DFT results

Zn2PtSr3 in Pnma, neutral point defect Vac(Pt) by r2SCAN meta-GGA => total magnetic moment difference (cell with one vacancy minus perfect cell) 0.00 Bohr magnetons
NbSiSb in P4/nmm by r2SCAN meta-GGA => V/N 18 A^3/atom
MoSc6O12 in R-3, neutral point defect Vac(O) by r2SCAN meta-GGA => total magnetic moment difference (cell with one vacancy minus perfect cell) 2 Bohr magnetons
Mn2CoGe in Imm2 by r2SCAN meta-GGA => bulk elastic modulus 114 GPa
GaHgSbTe in R3m, point defect Ag(i) by the study of a defect (r2SCAN+rVV10, against HSE06's band edges) => mid-gap defect formation energy in the most favourable chemical-potential limit 0.69 eV, midgap interstitial formation energy E_form relative to the elemental phase 0.69 eV
Mg3Zn12SiSe16 in I-4m2 by r2SCANh => V/N 24 A^3/atom
wurtzite BeO in P63mc by r2SCAN+rVV10 => hydrogenic donor binding energy 220.0 meV, donor Bohr radius 4.8 Å, ε_static (point-charge screening) 6.9
BiErCl6 in Amm2 by HSE06 hybrid DFT (remark: 4f levels left out) => calculated band gap 4.1 eV
MoNbBN in Cmcm by r2SCAN meta-GGA => E_f -0.9 eV per atom
Li12BiFe4O32H4P7 in P1 by r2SCAN+U (remark: the magnetic order is undecided) => maximum magnetic moment on an individual atom 3.81 Bohr magnetons, magnetisation μ0M 0.00 T, E(lowest non-FM order) − E(FM) -6 meV per magnetic atom
Ga3InO6 in Cm by HSE06 hybrid DFT => E_f -1.9 eV per atom
Ba3LaIn4 in P4/mmm, (104) surface by r2SCAN meta-GGA => surface formation energy 0.6 J/m²
ZnHg3Mg4Si8P16 in I-4 by r2SCANh => V/N 21 A^3/atom
Sr16GeSi7O32 in P1 by r2SCAN0 => V/N 14 A^3/atom
Al12Ta36BC12 in P1, spin polarization neglected by r2SCAN meta-GGA => V/N 15 A^3/atom
Bi3Ba5O11 in Amm2 by r2SCAN meta-GGA => E_f -2.1 eV per atom